Simulation summary

## Zn4AlPS4 [Imm2]
r²SCAN, averaged at 300 K results
mean hole mass: 0.55 mₑ

## PdIBr [Pc, no. 7]
r²SCAN+rVV10, averaged at 300 K results
mean hole mass: 1.14 mₑ

## MgCd2P2 [P-3m1, no. 164]
r²SCAN, averaged at 300 K results
mean hole mass: 0.54 mₑ

## MgIn2Si2O8 [P2_1/c, no. 14]
r²SCAN, averaged at 300 K results
mean hole mass: 7.49 mₑ

## ZnInPS [Pmn21]
a calculation of effective masses (r²SCAN on HSE06's structure, without spin-orbit coupling) results
mean hole mass: 0.42 mₑ
density-of-states mass of the electrons: 0.15 mₑ
electron mass in the lightest direction: 0.14 mₑ
electron mass in the heaviest direction: 0.16 mₑ
electrons' distance to the next band at their edge: 0.59 eV
density-of-states mass of the holes: 0.72 mₑ

## YGaS3 [R3m, no. 160]
r²SCAN+rVV10, averaged at 300 K results
mean hole mass: 1.24 mₑ

## CsYHgSe3 [Cmcm, no. 63]
r²SCAN+rVV10, averaged at 300 K results
mean hole mass: 0.69 mₑ

## Rb2SeI2Cl4 [I4/m]
r²SCAN+rVV10, averaged at 300 K results
mean hole mass: 1.53 mₑ

## Sr2ZnTeO6 [I4/m]
a calculation of effective masses (r²SCAN on HSE06's structure, without spin-orbit coupling) results
mean hole mass: 2.24 mₑ
density-of-states mass of the electrons: 0.35 mₑ
electron mass in the lightest direction: 0.33 mₑ
electron mass in the heaviest direction: 0.36 mₑ
electrons' distance to the next band at their edge: 3.68 eV
density-of-states mass of the holes: 3.89 mₑ

## TlCuO [P2_1/m, no. 11]
a calculation of effective masses (r²SCAN on HSE06's structure, without spin-orbit coupling) results
mean hole mass: 1.105 mₑ
density-of-states mass of the electrons: 0.272 mₑ
electron mass in the lightest direction: 0.137 mₑ
electron mass in the heaviest direction: 1.06 mₑ
electrons' distance to the next band at their edge: 1.75 eV
density-of-states mass of the holes: 3.08 mₑ

## CaWN3 [C2/m, no. 12]
r²SCAN, averaged at 300 K results
mean hole mass: 1.16 mₑ

## TlInCl2 [C2/m]
r²SCAN, averaged at 300 K results
mean hole mass: 0.48 mₑ